{"formula": "Al2O3", "sg": "R-3c", "case": "corundum-type structure, in tension along [10-10], other stresses relaxed", "xc": "DFT-r2SCAN", "Young's modulus (at small strain) [GPa]": 433}